First-principles data

When Sc2TiRu3Si3 [Amm2] is calculated with LAK, the near-Fermi-level density of states (DOS, window half-width ≈ 0.2 eV) is 0.318 states/eV per atom.
We ran rev-vdW-DF2 on RuMo5Al2 [P-4m2] (remark: doubtful: it includes the strain energy of another functional's geometry) and found that its E_form is -0.2 eV atom⁻¹.